Computed values

low-density amorphous structure of InGaZnO4 at 5.53 grams per cubic centimetre, In atom (bonded to 6 O; 3.94 Å from the defect) at an O vacancy (charge +2; the missing O was bonded to 3 In and 1 Ga; nearest metals Ga at 2.1 Å, In at 2.3 Å, In at 2.6 Å, In at 2.6 Å and Ga at 3.3 Å) / DFT (r2SCAN) (remark: not checked against measurements; a learned potential made the glass; includes a lasting rearrangement of the glass; without the cell's charged background, about 0.2 eV higher per unit of positive charge; with the core hole its sign may differ) / In 1s binding energy shift without final-state effects, relative to the In average in the defect-free film 0.11 eV / initial-state In 1s core-level binding energy shift relative to the same atom in the defect-free structure 0.19 eV